compound	symmetry	case	method	remark	result	experiment
Gd3HfO	P-4m2	-	MACE-MPA-0 (machine-learned potential)	-	Debye temperature (elastic) 244.4 K	-
CuAu-ordered copper indium sulfide	-	-	HSE	-	lowest photon energy hν with α ≥ 10 μm⁻¹ 2.888 eV; reflectivity R(λ = 589 nm) 20.00 %; refractive index at a wavelength of 589 nm 2.605; optical extinction coefficient at a wavelength of 589 nm 0.166; refractive index at a wavelength of 193 nm 2.422; optical extinction coefficient at a wavelength of 193 nm 1.412	CuInS2 (chalcopyrite, I-42d): refractive index 2.6
Rb2InBiCl6	R3	-	MACE-MPA-0 (machine-learned potential)	-	lowest zone-centre optic mode frequency (negative when imaginary) 43.99 cm⁻¹	-
Hf2NbGe2	P4/mbm	-	HSE	doubtful: it includes the strain energy of another functional's geometry	E_form -0.78 eV atom⁻¹	-
Co₃U₂Si	P6₃/mmc	(0001) plane strained biaxially by +3.6%, remaining dimensions unchanged	LDA	-	net magnetic moment μ 0.11 μ_B/atom	-
CsRb2Ag3As2	R-3m	-	LAK	-	me* 0.36 mₑ	-
Mg₄YLaCa₂Si₄	C2/m	-	GGA-PBEsol	-	cell volume per atom 21.8 A^3/atom	-
WRbCsO₄	I4̄	-	GGA-PBEsol	-	me* 0.64 mₑ	-
zirconium diselenide	-	sheet	LDA	-	EA 5.41 eV	-
La4NiPdN4	Cmmm	-	r²SCAN	-	E_form -1.35 eV atom⁻¹	-
Al₂In₂B₃N₇	Imm2	-	TASK	-	me* 0.36 mₑ	-
bismuth tetroxide	C2/c	ε_biax = +3% in the (100) plane	GGA-PBEsol	-	me* 0.85 mₑ	-
Zn₂Ir₂La	I4/mmm	+5.4% shear deformation between [100] and [001]	BLYP	-	density of electronic states g(E) within roughly 0.2 eV on either side of the Fermi level 0.432 states/eV per atom; total energy per atom referenced to zero strain 3.219 meV/atom; shear stress 0.952 GPa	-
C₂H₃N₅O₂	P2₁2₁2₁	-	rVV10	-	E_form 0.03 eV atom⁻¹	-
TaS2	R-3m	+0.75% shear strain between [11-20] and [0001]	r2SCAN+D3(BJ)	-	average distance from each atom to its closest neighbor 2.465 Å; distance from tantalum to the closest atom in its first coordination shell 2.465 Å; d_max from Ta to its first coordination shell 2.465 Å	-
carbon diselenide	P4₂/mnm	at 2 GPa, initial structure P41212	SOGGA11-X	-	computed energy gap 3.76 eV	-